| Crystal | Symmetry | System | Method | Density of states within about 0.2 eV of the Fermi level [states/eV per atom] |
|---|---|---|---|---|
| LaYAl6(11-20) surface | P-6m2, No. 187 | 16.1 Å film | r2SCAN | 0.395 |
| CoPdGeSi(001) surface | P2_1, No. 4 | 14.1 Å film | PBE | 0.477 |